DFT results

TiScSi, (001) film, about 7 Å thick (on the ordered crystal's own axes) by HSE06 hybrid DFT -> calculated band gap Eg 0.0 eV
triclinic ordered Zn0.5Cd0.5N6 (P1, no. 1) by HSE06 hybrid DFT -> calculated band gap Eg 4.5 eV
orthorhombic ordered PbSe0.625S0.125Te0.25 (F222, no. 22) by r2SCAN meta-GGA (remark: doubtful: the cell's symmetry or starting geometry may have kept it from a lower structure) -> calculated band gap Eg 0.5 eV
(0001) rhombohedral Pd6Ca2Si surface (R-3m, no. 166), 20.2 Å film by HSE06 hybrid DFT -> calculated band gap Eg 0.0 eV
RhCu5 (R32), (10-10) surface, 5.1 Å film by HSE06 hybrid DFT -> calculated band gap Eg 0.0 eV
(11-20) rhombohedral ordered Hg0.6Zn0.4Te surface (R3m, no. 160), 9.0 Å film by r2SCAN meta-GGA -> calculated band gap Eg 1.3 eV
PdPtNi2Sn4 (P4mm) by r2SCAN meta-GGA -> calculated band gap Eg 0.0 eV
(10-10) trigonal PuRb2Cl6 surface (P-3m1, no. 164), 6.3 Å film by GGA-PBEsol -> calculated band gap Eg 0.3 eV
Ag2Cu3 (R-3m), (10-11) surface, 9.4 Å film by HSE06 hybrid DFT -> calculated band gap Eg 0.0 eV
Ti2Ni (Cmcm), (010) surface, 8.6 Å film by HSE06 hybrid DFT -> calculated band gap Eg 0.0 eV
rhombohedral NbZr3Te8 (R-3m, no. 166) by DFT-LDA -> calculated band gap Eg 0.0 eV
(010) orthorhombic NiSrF4 surface (Cmc2_1, no. 36), 21.5 Å film by GGA-PBEsol (remark: not the ground state) -> calculated band gap Eg 0.7 eV
Sc8Ag3AuHg2Al2 (Cm) by HSE12 -> calculated band gap Eg 0.0 eV
(0001) hexagonal InPd3 surface (P6_3/mmc, no. 194), 20.4 Å film by r²SCAN+rVV10 -> calculated band gap Eg 0.0 eV
tetragonal PtRu3GeSi3 (P4mm, no. 99) by GGA-PBEsol -> calculated band gap Eg 0.0 eV
Ta2WMn (Fm-3m), (110) surface, 6.6 Å film by HSE06 hybrid DFT -> calculated band gap Eg 0.0 eV
Zr3Ga5 (Cmcm), (100) surface, 8.8 Å film by GGA-PBEsol -> calculated band gap Eg 0.0 eV
Ba3CaMg (Cmcm), (001) surface, 6.2 Å film by HSEsol -> calculated band gap Eg 0.0 eV
monoclinic MoNb2HfC4 (C2/m, no. 12) by HSE12s -> calculated band gap Eg 0.0 eV
(101) tetragonal Ti4SiBi2 surface (I4/mcm, no. 140), 6.6 Å film by optB88-vdW -> calculated band gap Eg 0.0 eV
In5PAs4 (Imm2) by HSE03 -> calculated band gap Eg 0.4 eV
Y5P4S (I4/m), (110) surface, 12.5 Å film by HISS -> calculated band gap Eg 0.0 eV
(010) orthorhombic LiCs2Sb surface (Cmcm, no. 63), 21.8 Å film by HISS -> calculated band gap Eg 0.7 eV
Ga2MnMg6, (10-10) film, about 14 Å thick (on the ordered crystal's own axes), with In for the outermost Ga by HSE06 hybrid DFT -> calculated band gap Eg 0.0 eV
Mg2ScPd2 (P-3m1) by HISS -> calculated band gap Eg 0.0 eV
hexagonal PdLaSi (P6_3/mmc, no. 194) by r2SCAN meta-GGA -> calculated band gap Eg 0.0 eV
GaAuMg6, (100) film, about 7 Å thick ({110} on the underlying tetragonal axes), with Li for the outermost Mg by HSE06 hybrid DFT -> calculated band gap Eg 0.0 eV
(010) monoclinic ordered PbS0.75Se0.25 surface (P2_1/m, no. 11), 4.2 Å film by r2SCAN meta-GGA -> calculated band gap Eg 2.0 eV
(010) orthorhombic GeSiCSn surface (Pmm2, no. 25), 13.2 Å film by GGA-PBEsol -> calculated band gap Eg 0.0 eV
AgAuTe (C2/m) by HSE06 hybrid DFT -> calculated band gap Eg 0.0 eV
(100) tetragonal Na2RbSbO4 surface (I-42m, no. 121), 8.9 Å film by r2SCAN meta-GGA -> calculated band gap Eg 3.1 eV
(110) orthorhombic GaInNAs surface (Pmc2_1, no. 26), 16.4 Å film by DFT-LDA -> calculated band gap Eg 0.2 eV